Computed values

Rb<sub>2</sub>NaScBr<sub>6</sub> (I4/m), neutral Br vacancy (4-fold site), 30 atoms per supercell; DD-RSH-CAM; calculated widest gap near the Fermi level: 3.625 eV; calculated gap between filled and empty levels: 2.271 eV; net spin moment of the cell: 1 μB; largest spin moment on one atom: 0.758 μB
Fr<sub>2</sub>ZnSe<sub>2</sub> (Ibam); v2-sregTM; calculated widest gap near the Fermi level: 1.899 eV; calculated gap between filled and empty levels: 1.899 eV